First-principles data

Formula; Symmetry; observed; Method; Result
magnesium silver antimonide (MgAgSb); #216; -; r²SCAN; "mass density 6.11 g cm⁻³; energy relative to competing phases 20 meV per atom; cohesive energy per atom 2.64 eV atom⁻¹; D(E_F) 0.12 per eV per atom"
Hf₂S₃; #12; -; LDA; "mass density 8.11 g cm⁻³; energy relative to competing phases -7 meV per atom; D(E_F) 0.37 per eV per atom"
rock-salt titanium carbide; #225; density 4.93 g/cm³ (fcc); LDA; "mass density 5.14 g cm⁻³; energy relative to competing phases -48 meV per atom; D(E_F) 0.14 per eV per atom"
CaSb4Te7; P-3m1; -; r2SCAN+rVV10; "mass density 5.98 g cm⁻³; energy relative to competing phases 21 meV per atom; cohesive energy per atom 2.98 eV atom⁻¹"
AlSbSe₃; #36; -; r2SCAN+rVV10; "mass density 4.65 g cm⁻³; energy relative to competing phases 32 meV per atom; cohesive energy per atom 3.54 eV atom⁻¹"
zinc-blende indium phosphide; #216; density 4.78 g/cm³ (single crystal, 298 K), cohesive energy 158.6 kcal/mol; r2SCAN+rVV10; "mass density 4.75 g cm⁻³; energy relative to competing phases -251 meV per atom; cohesive energy per atom 3.45 eV atom⁻¹"
K₃Ta₃O₆(BO₃)₂; #189; density 5.61 g/cm³ (single crystal, measured density); r²SCAN; "mass density 5.54 g cm⁻³; energy relative to competing phases -16 meV per atom; cohesive energy per atom 6.51 eV atom⁻¹"
Cs₂AgNbS₄; #70; -; r2SCAN+rVV10; "mass density 3.89 g cm⁻³; energy relative to competing phases -35 meV per atom; cohesive energy per atom 4.19 eV atom⁻¹"
trigonal yttrium oxyfluoride; -; density 5.23 g/cm³ (rhombohedral, powder, X-ray density, X-ray diffraction); r²SCAN; "mass density 5.24 g cm⁻³; energy relative to competing phases -28 meV per atom"
BaSrCuSi; R3m; -; GGA-PBEsol; "mass density 4.08 g cm⁻³; energy relative to competing phases -2 meV per atom; D(E_F) 0.83 per eV per atom"
yttrium pyrogermanate (Y₂Ge₂O₇); #11; -; r²SCAN; "mass density 4.79 g cm⁻³; energy relative to competing phases 43 meV per atom; cohesive energy per atom 6.07 eV atom⁻¹"
Li₃Mg₅PbBi₃; #160; -; r²SCAN; "mass density 5.17 g cm⁻³; energy relative to competing phases 6 meV per atom; cohesive energy per atom 2.36 eV atom⁻¹"
MgSn₂O₅; #63; -; r²SCAN; "mass density 5.47 g cm⁻³; energy relative to competing phases 57 meV per atom; cohesive energy per atom 4.87 eV atom⁻¹"
Ba₂Cu₂O₃; #12; -; r²SCAN; "mass density 5.05 g cm⁻³; energy relative to competing phases 41 meV per atom; cohesive energy per atom 4.75 eV atom⁻¹"
Pd2CdSi; P21; -; r²SCAN; "mass density 9.31 g cm⁻³; cohesive energy per atom 3.93 eV atom⁻¹; D(E_F) 0.224 per eV per atom"
CeInSb₂; #20; -; r2SCAN+rVV10; "mass density 7.25 g cm⁻³; energy relative to competing phases 31 meV per atom; cohesive energy per atom 3.90 eV atom⁻¹; D(E_F) 0.40 per eV per atom"